LAK on r2SCAN geometries run on amorphous In-Ga-Zn oxide (In:Ga:Zn = 4:2:3), In atom (bonded to 6 O; 3.45 Å from the defect) at interstitial H (charge -1; as H on metal; nearest metals Zn at 1.6 Å, In at 1.9 Å, In at 2.4 Å, In at 3.1 Å and In at 3.2 Å) (remark: such values missed their lab check, which had only other elements; a learned potential made the glass; usually not the lowest form at this charge; includes a lasting rearrangement of the glass) finished: quadrupole coupling C_Q of ¹¹⁵In = -125 MHz
r2SCAN with semicore states run on a-In–Ga–Zn–O with cation ratio In:Ga:Zn = 4:1:1, In atom (bonded to 6 O at 2.11 to 2.47 Å), defect-free, quenched sample 1 (remark: such values missed their lab check, which had only other elements; a learned potential made the glass) finished: quadrupole coupling C_Q of ¹¹⁵In = -198 MHz
HSE06 on r2SCAN geometries run on a-In–Ga–Zn–O with cation ratio In:Ga:Zn = 2:2:1, In atom (bonded to 6 O; 2.59 Å from the defect) at interstitial H (charge -1; as a hydroxyl; nearest metals In at 2.6 Å, In at 2.6 Å, In at 2.7 Å, Ga at 2.8 Å and In at 2.8 Å) (remark: such values missed their lab check, which had only other elements; a learned potential made the glass; it may ionize in a larger cell; metals trap two of the electrons, and in HSE06 such forms are almost never as stable as charge +1) finished: quadrupole coupling C_Q of ¹¹⁵In = -109 MHz
LAK on r2SCAN geometries run on amorphous InGaZnO4 of low density (4.75 g/cm³), In atom (bonded to 5 O at 2.04 to 2.34 Å), defect-free, quenched sample 6 (remark: such values missed their lab check, which had only other elements; a learned potential made the glass; the sign means little, as η is near 1) finished: quadrupole coupling C_Q of ¹¹⁵In = -202 MHz